Formula	Space group	experiment	Method	Result
La₈Cu₇O₁₉	C2/c	-	DFT-r2SCAN	stiffness coefficient c46 -1.2 GPa
Co3Zn2Ge	C2/m	-	DFT-r2SCAN	volume scaling exponent of the magnetic moment 3.79; bulk modulus (K) 153 GPa
Ca2FeCrO5	Pnma	-	r2SCAN+U shifted to the HSE06 gap	E_onset (direct absorption, α = 1/μm) 3.49 eV; calculated excess of the optical onset over the energy gap 0.50 eV; E_onset (direct absorption, α = 10/μm) 3.80 eV; direct optical absorption coefficient α at λ = 589 nm 0.00 per μm; maximum theoretical PV efficiency for a 0.5-micrometer-thick absorber (direct absorption only) 1.6 %
RbZnIBr₂	P2₁/m	-	r2SCAN+rVV10	electron density-of-states effective mass 0.39 m0; effective density of states for electrons at T = 300 K 6.2e+18 cm⁻³; energy separation to the next conduction band 0.21 eV; hole effective mass mh* 3.4 m0; density of states effective mass of holes 8.3 m0; Nv at 300 K 6e+20 cm⁻³
LiMnIrO₆	C2	-	DFT-HSE06	calculated electronic band gap 0.80 eV
stannous oxide	Cmce	SnO (P4/nmm): bulk modulus 35 GPa	r2SCAN+rVV10	pressure derivative of the band gap -145 meV/GPa; calculated band gap volume deformation potential 3.80 eV; calculated aV (lowest direct gap) 2.24 eV; bulk modulus (K) 26.2 GPa
La₆Sb₃Se₂S	C2/m	-	r2SCAN+rVV10	stiffness coefficient c11 152 GPa; stiffness coefficient c12 22.4 GPa; stiffness coefficient c13 24.3 GPa; stiffness coefficient c22 114 GPa; stiffness coefficient c23 65.3 GPa; stiffness coefficient c33 110 GPa
Sr₂AgSn₂	C2/m	-	DFT-r2SCAN	strontium 4d density of states at the Fermi energy per eV per strontium atom 0.30; silver 4d density of states at the Fermi energy per eV per silver atom 0.063; tin 5s density of states at the Fermi energy per eV per tin atom 0.015; tin 5p density of states at the Fermi energy per eV per tin atom 0.52
Ca₂La₃Si₃O₁₃	P6₃/m	-	DFT-r2SCAN	Si–O nearest-neighbor distance 1.62 angstrom; La–O nearest-neighbor distance 2.37 angstrom; Ca–O nearest-neighbor distance 2.43 angstrom
LaPdCuGa	R3m	-	DFT-r2SCAN	electric field gradient (EFG) Vzz at gallium nuclei 7.28 ×10²¹ V/m²; quadrupole asymmetry parameter for gallium 0.00; unsigned quadrupole coupling constant (QCC) of Ga 30.1 MHz; highest nuclear quadrupole resonance frequency of gallium 15.0 MHz
CaRu₄Ge₆	I4̄2m	-	DFT-r2SCAN	unscreened plasma frequency 0.89 eV; vF,rms 1.49 ×10⁵ m/s; resistivity–mean free path product (ρλ) 102 ×10⁻¹⁶ Ω m²; lowest free-carrier plasma energy 0.80 eV; maximum plasma frequency 1.05 eV; resistivity scaling figure of merit ρλ for the best axis 75.5 ×10⁻¹⁶ Ω m²
Tl₂AgCaBr₅	Cmc2₁	-	r2SCAN+rVV10	energy above the convex hull 13 meV/atom; atomisation energy per atom 3.24 eV/atom; crystal density 5.73 g/cc; ΔEf with SOC -1.250 eV/atom